Calculated properties

Task: estimate the DFT (r2SCAN) result for the titanium rhenium silicide TiReSi [P-62m].
Answer: Ti-site Vzz 3.16 ×10²¹ V/m², titanium electric field gradient (EFG) asymmetry parameter 0.66, magnitude of e²qQ/h at the Ti site 18.8 MHz, highest nuclear quadrupole resonance frequency of titanium 3.85 MHz, Re-site Vzz 13.0 ×10²¹ V/m² and rhenium electric field gradient (EFG) asymmetry parameter 0.23

Q: What does r2SCAN+U give for the lithium copper oxide Li2CuO2 [C2/m]?
A: The Li-site Vzz is -0.113 ×10²¹ V/m², the lithium electric field gradient (EFG) asymmetry parameter is 0.14, the magnitude of e²qQ/h at the Li site is 0.109 MHz, the highest nuclear quadrupole resonance frequency of lithium is 0.055 MHz, the Cu-site Vzz is -6.05 ×10²¹ V/m² and the copper electric field gradient (EFG) asymmetry parameter is 0.05.

Q: What does DFT (r2SCAN) give for Zr3CNS [P-3m1]?
A: The S-site Vzz is 3.46 ×10²¹ V/m², the sulfur electric field gradient (EFG) asymmetry parameter is 0.00, the magnitude of e²qQ/h at the S site is 5.80 MHz and the highest nuclear quadrupole resonance frequency of sulfur is 2.90 MHz.

Task: estimate the DFT (r2SCAN) result for Sr2RhSbO6 [P2_1/c].
Answer: Sb-site Vzz -0.65 ×10²¹ V/m², antimony electric field gradient (EFG) asymmetry parameter 0.96, magnitude of e²qQ/h at the Sb site 8.54 MHz and highest nuclear quadrupole resonance frequency of antimony 2.27 MHz

Q: What does DFT (r2SCAN) give for Y2TiNbSi2 [P-4m2]?
A: The Nb-site Vzz is -3.07 ×10²¹ V/m², the niobium electric field gradient (EFG) asymmetry parameter is 0.00, the magnitude of e²qQ/h at the Nb site is 23.8 MHz, the highest nuclear quadrupole resonance frequency of niobium is 3.96 MHz, the Si-site Vzz is 0.25 ×10²¹ V/m² and the silicon electric field gradient (EFG) asymmetry parameter is 0.77.

Task: estimate the DFT (r2SCAN) result for Sc4COS2 [P2/m].
Answer: C-site Vzz 0.14 ×10²¹ V/m², carbon electric field gradient (EFG) asymmetry parameter 0.66, O-site Vzz 1.01 ×10²¹ V/m², oxygen electric field gradient (EFG) asymmetry parameter 0.61, magnitude of e²qQ/h at the O site 0.625 MHz and highest nuclear quadrupole resonance frequency of oxygen 0.176 MHz

Task: estimate the DFT (r2SCAN) result for the magnesium gallium fluoride MgGaF5 [P2_12_12_1].
Answer: Mg-site Vzz -0.49 ×10²¹ V/m², magnesium electric field gradient (EFG) asymmetry parameter 0.17, magnitude of e²qQ/h at the Mg site 2.35 MHz, highest nuclear quadrupole resonance frequency of magnesium 0.701 MHz, Ga-site Vzz -3.20 ×10²¹ V/m² and gallium electric field gradient (EFG) asymmetry parameter 0.95

Q: What does DFT (r2SCAN) give for intermetallic NiAgAl2 [P4/mmm]?
A: The Ni-site Vzz is 1.24 ×10²¹ V/m², the nickel electric field gradient (EFG) asymmetry parameter is 0.00, the magnitude of e²qQ/h at the Ni site is 4.87 MHz, the highest nuclear quadrupole resonance frequency of nickel is 2.44 MHz, the Ag-site Vzz is 2.11 ×10²¹ V/m² and the silver electric field gradient (EFG) asymmetry parameter is 0.00.

Q: What does DFT (r2SCAN) give for intermetallic Ba8RhPd2Pt [Cmmm]?
A: The Rh-site Vzz is -2.54 ×10²¹ V/m², the rhodium electric field gradient (EFG) asymmetry parameter is 0.09, the Pd-site Vzz is 2.30 ×10²¹ V/m², the palladium electric field gradient (EFG) asymmetry parameter is 0.47, the magnitude of e²qQ/h at the Pd site is 36.7 MHz and the highest nuclear quadrupole resonance frequency of palladium is 10.6 MHz.

Q: What does r2SCAN+U+rVV10 give for the manganese zirconium iodide MnZrI6 [P-31c]?
A: The Mn-site Vzz is -0.25 ×10²¹ V/m², the manganese electric field gradient (EFG) asymmetry parameter is 0.00, the magnitude of e²qQ/h at the Mn site is 1.99 MHz, the highest nuclear quadrupole resonance frequency of manganese is 0.596 MHz, the Zr-site Vzz is -0.35 ×10²¹ V/m² and the zirconium electric field gradient (EFG) asymmetry parameter is 0.00.

Q: What does r2SCAN+U+rVV10 give for the rubidium magnesium manganese chloride Rb2MgMnCl6 [R-3m]?
A: The Mg-site Vzz is -0.053 ×10²¹ V/m², the magnesium electric field gradient (EFG) asymmetry parameter is 0.04, the magnitude of e²qQ/h at the Mg site is 0.253 MHz and the highest nuclear quadrupole resonance frequency of magnesium is 0.076 MHz.

Q: What does r2SCAN+U give for SrCrAsO6 [P312]?
A: The O-site Vzz is 6.72 ×10²¹ V/m², the oxygen electric field gradient (EFG) asymmetry parameter is 0.71, the magnitude of e²qQ/h at the O site is 4.16 MHz and the highest nuclear quadrupole resonance frequency of oxygen is 1.15 MHz.